At the B2GP-PLYP-D3(BJ)//ωB97X-D3(BJ) level, the gas-phase dissociative ionization e⁻ + CoF2(OH) → CoF2⁺ + OH + 2 e⁻ (remark: not checked against measurements) shows a thermochemical threshold Eth(0 K) of 13.23 eV.